| Formula | Space group | System | Method | Result |
|---|---|---|---|---|
| orthorhombic MgO₃Zn₂ | Cmc2₁ | - | DFT (LDA) | maximum distance from O to its first-shell neighbors 1.959 Å |
| ScInGa2O6 | Cm | +1% biaxial strain in the (001) plane | DFT-PBE | maximum distance from O to its first-shell neighbors 2.252 Å; out-of-plane strain normal to (001) -0.787 % |
| monoclinic NbO₈Ti₃ | P2/m | under biaxial strain of +1% in the (010) plane | DFT (r2SCAN) | maximum distance from O to its first-shell neighbors 2.032 Å; out-of-plane strain normal to (010) -0.679 % |
| monoclinic AsGa₃O₁₂P₂ | C2 | under biaxial strain of +0.8% in the (001) plane | DFT (r2SCAN) | maximum distance from O to its first-shell neighbors 1.840 Å; out-of-plane strain normal to (001) -0.386 % |